First-principles data

bare Ru(0001) substrate, ordered monolayer of the phosphonic acid C6H2F5O3P (R-PO(OH)2 → RPO3H* + ½ H2, R = pentafluorophenyl)
functional: optB88-vdW on rev-vdW-DF2 geometries
remark: not checked against measurements; a small difference, which magnifies errors
reaction energy per added molecule (on going from 2.65 to 3.17 per nm², negative if favourable): -3.9 eV
reaction energy per added molecule (on going from 3.17 to 3.97 per nm², negative if favourable): -3.3 eV

gaseous CuCl2, name: copper dichloride
functional: binary-encounter-Bethe (BEB) theory on Hartree-Fock orbitals with an ωB97M-V threshold
remark: not checked against measurements
electron-impact ionization rate coefficient (Maxwellian electrons, kT = 2 eV): 1.4e-16 m³/s
electron-impact ionization rate coefficient (Maxwellian electrons, kT = 3 eV): 1.4e-15 m³/s

disilicon dinitride oxide (Cmc2_1), C_N-C_N associate, most stable geometry for each charge state
functional: DFT (r2SCAN)
remark: not checked against measurements
relaxation volume (charge +2, Fermi level at the valence band top): 2.9 Å³
relaxation volume (charge +2, Fermi level at the conduction band bottom): 24.1 Å³
slope of the formation energy with tensile biaxial strain in the (001) plane (charge +2, Fermi level at the valence band top): 115 meV/%
slope of the formation energy with tensile strain under uniaxial stress along [100] (charge +2, Fermi level at the valence band top): -27 meV/%

Ag-for-N substitution in a suspended h-BN monolayer
functional: rev-vdW-DF2
most stable charge with Fermi level in mid gap: 0.00 e

second transition structure in the aqueous cleavage of the Si-Ge bond of Si(GeH3)2(OH)-GeH3 (a cluster model of SiGe) by OH⁻ in the presence of N(CH3)4⁺, 3 further explicit waters, etchant at 1 mol/L, its parts already together, associative path; at this point: Si-Ge breaks
functional: B3LYP-D4/C-PCM
remark: the vibrations don't confirm a saddle
Si-Ge distance (bond to the leaving group): 2.976 Å
magnitude of the imaginary frequency: 18 cm-1

the gas-phase ion-pair formation e⁻ + SiF3(SMe) → SiF3⁻ + SMe⁺ (rearranged) + e⁻
functional: r²SCAN-D4//ωB97X-D3(BJ)
remark: not checked against measurements
thermochemical threshold energy at 0 K: 9.64 eV

polar orthorhombic (Pca21) HfO2 with Al on 3.12% of the cation sites, Sc on 3.12% of the cation sites and compensating vacancies on 1.56% of the O sites, stress-free, one quasi-random Hf30AlScO63 cell, single domain, axis 1 the long one and 3 along the polarization as counted from fluorite
functional: r²SCAN+rVV10
clamped-ion piezoelectric constant e33: 0.59 C/m²
internal-strain part of the piezoelectric constant e33: -2.08 C/m²
clamped-ion elastic constant C33: 445 GPa

trimolybdenum silicide (Pm-3n), Ni_Si
functional: DFT (r2SCAN)
Bader charge of Ni: -0.57 e
magnetic moment of Ni: 0 μB
relaxation volume: -0.9 Å³
shortest Ni-Mo distance: 2.72 Å

rutile SnO2 (P42/mnm), Mn on Sn's site, charge +1, spin 2, about C2v symmetry, nucleus: Mn with 6 O at 1.85 to 2.05 Å, part of the defect and with the most spin
functional: DD-PBE0 on HSE06 geometries
remark: transition-metal guests' couplings missed their lab check; the orbital term is left out, and may be large
isotropic ⁵⁵Mn hyperfine coupling a: -101 MHz
axial ⁵⁵Mn hyperfine coupling b (A∥ = a + 2b): 4.15 MHz

clean bixbyite In2O3(111) surface, C atom (bonded to H and 2 C; one of 5 alike) of intact adsorbed aniline, coverage 0.56 × 10¹⁴ cm⁻²
functional: r²SCAN ΔSCF on r²SCAN+rVV10 geometries
core-level C 1s binding energy (from the vacuum level of the adsorbate-free surface, calibrated to one measured line): 290.34 eV

H-covered diamond(111) at 1 monolayer (H : top C = 1:1), etch step (*C)2CH2 → the surface without it + CH2(g) (CH2 leaving; once the site has reacted with 1 H2), 0.88 nm² surface cell
functional: RPBE//r²SCAN+rVV10
remark: not checked against measurements; the path was followed in a higher electronic state
reaction energy (to the adsorbed products, before desorption): 3.22 eV

formation of CH2OH* and H* from CH3OH* on the Rh(211) slab with EtCp preadsorbed at a surface density of 1.7 nm⁻², surface cell area 1.78 nm²
functional: harmonic transition-state theory on RPBE//rev-vdW-DF2
remark: any barrier to entering the layer is left out
log10 of the reaction probability per collision from the gas (300 °C, if the layer doesn't block it): -9.6

the gas-phase protolysis SiF(CH3)3 + HF → SiF2(CH3)2 + CH4
functional: ωB97X-D3(BJ)
activation entropy at 298 K and 1 bar (from separated reactants, singlet path): -143.5 J/(mol K)
zero-point contribution to the activation enthalpy (from separated reactants, singlet path): 1.4 kJ/mol

adsorbate-free Mo(110), band of the symmetric Mo-Cl stretch of Cl bonded to three Mo (mixed with the symmetric W-Cl stretch of Cl bonded to Mo and W; one mode per cell) at the reacting site after the step WCl5 → WCl4* + Cl*, cell area 1.1 nm²
functional: DFT (PBEsol)
remark: the product may have lower forms
mean length of the stretching bonds: 2.464 Å

substrate-free Hf0.5Zr0.5O2 film with a thickness of 8 cation layers, cut parallel to the (011) plane of the polar Pca21 crystal, polar c axis, alternating Hf and Zr planes, under -1.5% biaxial strain, clean surfaces
functional: LDA on r²SCAN+rVV10 geometries
remark: not checked against measurements
energy of the equally strained crystal that it was cut from relative to the bulk monoclinic (P21/c) phase without strain: 40.3 meV per cation

bare rutile TiO2(110), ordered monolayer of the carboxylic acid C9H18O2 (R-COOH → RCOO* + H*, R = octyl, H* on a surface anion)
functional: rev-vdW-DF2
remark: not checked against measurements; sensitive to the slab's thickness; a small difference, which magnifies errors
reaction energy per added molecule (on going from 2.61 to 3.49 per nm², negative if favourable): -2.1 eV

bare Si0.5Ge0.5(100), with buckled dimers (p(2×2)), O atom (bonded to H and O) of intact adsorbed H2O2, coverage 0.82 per nm²
functional: r²SCAN ΔSCF on r²SCAN+rVV10 geometries
remark: not checked against measurements; one random arrangement of the alloy; at best metastable, as a reacted form is lower
initial-state part of the O 1s shift (relative to O bonded to H and O in gaseous H2O2): 1.47 eV

O vacancy near the interface of orthorhombic Hf0.5Zr0.5O2(100) on amorphous Al2O3, 2.9 Å into the amorphous Al2O3 from interface 2, at a site bonded to 3 Al, Fermi level at the VBM of orthorhombic Hf0.5Zr0.5O2, against O2 molecules
functional: hybrid DFT (HSE06)
remark: one site in one model; a lower structure may be missing; not checked against measurements
formation energy (charge +2): -3.74 eV

otherwise H-covered Si(001)-2×1, reaction SiH2I2(g) → SiH2I* + I* (dissociative adsorption) at neighbouring atoms of two dimers in one row (bare Si and bare Si), 2.36 nm² cell
functional: transition-state theory on HSE06-D3(BJ)//r²SCAN+rVV10
remark: r2SCAN+rVV10 missed its lab check on barriers; a barrierless path may exist
log10 of the rate of crossing the barrier in s⁻¹ (from the gas at 1 Torr, per free site, 1000 °C): 3.8

orthorhombic Hf0.5Zr0.5O2(100) on amorphous SiO2, O atom (bonded to 2 Si at 1.69 to 1.73 Å, 1 Zr at 2.47 Å and 1 Hf at 2.82 Å; 2.5 Å from the defect's centre; 0.3 Å into the amorphous SiO2 from the interface) at an O vacancy (charge +2; 0.4 Å into the orthorhombic Hf0.5Zr0.5O2 from the interface) in a stack
functional: r²SCAN ΔSCF on HSE06 geometries
remark: atoms' shifts narrowly missed their lab check; one small model of the interface; the alloy is an ordered stand-in; includes this model's interface dipole
core-level O 1s binding-energy shift (relative to the mean line inside the orthorhombic Hf0.5Zr0.5O2 without the defect): 2.90 eV

amorphous indium-zinc oxide (1:2 In:Zn), O atom (bonded to 2 In and 2 Zn; 3.36 Å from the defect) (the higher in coupling of 2 such) at an O vacancy (charge +2; the missing O was bonded to 2 In and 2 Zn; nearest metals Zn at 2.3 Å, Zn at 2.3 Å, In at 2.7 Å, In at 3.0 Å and Zn at 3.0 Å)
functional: HSE06 on r²SCAN geometries
remark: such values missed their lab check; a learned potential made the glass
quadrupole coupling C_Q of ¹⁷O: 2.13 MHz

layered hexagonal ZnO co-doped with 4.17 cat% Na and 4.17 cat% In, held flat, fully relaxed Zn44Na2In2O48 supercell, one special quasi-random structure
functional: DFT (PBEsol)
remark: not checked against measurements
lattice constant a: 3.441 Å
lattice constant c: 4.492 Å

ruthenium monoaluminide (Pm-3m), Ta diffusing by the vacancy mechanism, starting from Ta_Ru + V_Ru, lowest-energy pair with Ta moved to the Al site
functional: optB86b-vdW on r²SCAN geometries
remark: not checked against measurements; an upper bound; activation energies built on it missed their lab check
migration barrier (in all three dimensions): 2.69 eV
top of the highest hop in which the guest moves (above the lowest guest-vacancy pair): 2.09 eV

the reaction Al(C2H5)(Cp)* → Al(Cp)* + C2H5* on Al/Ir-terminated IrAl(110)
functional: harmonic transition-state theory on r²SCAN+rVV10//rev-vdW-DF2
remark: the same calculation in rev-vdW-DF2 missed its lab check on barriers; an adsorbate's ring lies on the surface, and has nearly left its metal; the barrier may be far too high, as the top wasn't joined to the reactant; no saddle, as the path falls straight to the products
log10 of the forward rate constant in s⁻¹ (200 °C): -2.4
log10 of the forward rate constant in s⁻¹ (300 °C): 0.4
log10 of the forward rate constant in s⁻¹ (400 °C): 2.5

otherwise H-covered Ge(001)-2×1, reaction AsH2* + H* → AsH* + H2(g) (elimination from an adsorbed fragment; the group's H leaves with the other site's H) at the two atoms of one dimer (Ge-AsH2 and Ge-H), 2.56 nm² cell
functional: HSE06-D3(BJ)//r²SCAN+rVV10
remark: not checked against measurements
reaction energy (to the separated products, at the best site found): 0.90 eV

Si DB backed by three C atoms near the 4H-SiC(0001)/Al2O3 interface, 0.9 Å into the 4H-SiC from interface 1, the Si face, (0001), of 4H-SiC against Al2O3, total charge +1, reaction: Si-H → bare Si + H in a nearby bond
functional: hybrid DFT (HSE06)
remark: one path at one site in one model; the end is hardly a minimum; this method missed its lab check
energy of the final state relative to the neutral passivated site alone and a hole at the valence edge of 4H-SiC: 2.11 eV

a-InGaZnO (In:Ga:Zn = 1:4:1), O atom (neighbours Ga at 1.83 Å (which has 4 O), Ga at 1.85 Å (4 O), In at 2.24 Å (5 O); 2.34 Å from the defect) at an O vacancy (charge +2; the missing O was bonded to 2 Ga and 1 Zn; nearest metals Ga at 2.1 Å, Ga at 2.4 Å, Ga at 2.8 Å, Ga at 3.0 Å and Zn at 3.2 Å)
functional: LAK ΔSCF on r²SCAN geometries
remark: not checked against measurements; a learned potential made the glass; without the cell's charged background, about 0.2 eV higher per unit of positive charge
core-level O 1s binding-energy shift (relative to its element's mean in the defect-free film): 0.57 eV

ruthenium oxide (P4_2/mnm), rutile-type, tension parallel to [100] (other stress components fully relaxed)
functional: DFT (r2SCAN)
remark: run without spin, though a magnetic state lies lower at the highest stress; past the first instability in r2SCAN
true tensile stress (at 17.5% tensile strain): 32.5 GPa
true tensile stress (at 20% tensile strain): 37.8 GPa
true tensile stress (at 22.5% tensile strain): 42.1 GPa
true tensile stress (at 25% tensile strain): 45.1 GPa
true tensile stress (at 27.5% tensile strain): 46.5 GPa
true tensile stress (at 30% tensile strain): 46.1 GPa

alpha-quartz silicon dioxide, Mg_Si-Na_i associate, most stable geometry for each charge state
functional: HSEsol
remark: not checked against measurements
transition level above valence band (0/-1): 2.21 eV

monoclinic hafnium dioxide (P2_1/c), As_O, 3-fold O site, q = +1, relaxed to an off-site As_i–V_O-like geometry, no phonon–carrier scattering, defect density 1e20 cm⁻³, isotropic average
functional: HSE06 (partly with r²SCAN force constants) + T-matrix and Boltzmann transport
remark: the same calculation in r2SCAN missed its lab check on dopants that give free carriers; the defect's scattering is probably a little low; the host's anharmonic force constants fit less well than usual
reduction of the lattice thermal conductivity at 300 K: 28 %
added thermal resistivity at 300 K: 30 m K/kW

the gas-phase abstraction Rh(EtCp)(cod) + OH → Rh(cyclo[CH2CH2CHCHCH2CHCHCH])(EtCp) + H2O, cod: 1,5-cyclooctadiene
functional: ωB97X-D3(BJ)
reaction entropy at 298 K and 1 bar: 18.7 J/(mol K)
zero-point contribution to the reaction enthalpy: -4.3 kJ/mol

ZnTe (F-43m) at 6.25% Br occupancy of the Te site (1.1×10²¹ Br atoms per cm³), periodic dopant array, charge state q = 0, cell fixed to the undoped r2SCAN+rVV10 lattice, no SOC
functional: LAK on r²SCAN geometries
remark: the same calculation in HSE06 missed its lab check
theoretical change in the band gap on doping (between the host-like band edges): -0.186 eV